Computed values

## Li3SrAlTe4 in #215, ε_biax = +2% in the (001) plane, all other strains zero
r2SCAN meta-GGA results
average electron effective mass: 0.33 m₀

## Cr5P4I4 in #156
DFT (PBEsol) results
D(E) averaged from about 0.4 eV below to about 0.4 eV above EF: 0.345 states/eV per atom
spin polarisation in the vicinity of the Fermi level: 32.59 %
maximum atom-resolved spin moment: 2.464 Bohr magnetons

## cubic rubidium calcium bromide
SevenNet-0 (machine-learned potential) results
average volume per atom: 37.8 Å3/atom

## MgHgI4 in P-4m2, -1.5% biaxial strain in the (001) plane
GW (G₀W₀@LDA) results
calculated minimum direct band gap: 2.937 eV

## cubic CsO4Cl, biaxial ε∥ = +1.6%, (001) plane
PW91 results
remark: without LO-TO splitting
highest phonon wavenumber at q = 0 (without LO–TO splitting): 995 1/cm

## Ga2Al3As5 in #160
r2SCAN meta-GGA results
calculated minimum direct band gap: 1.481 eV

## Hf2ZrN2 in #160
SevenNet-0 (machine-learned potential) results
bulk modulus B0: 177 GPa

## HfNb3Si4 in Pm
PET-OMAD-S (machine-learned potential) results
remark: without LO-TO splitting
highest phonon wavenumber at q = 0 (without LO–TO splitting): 428 1/cm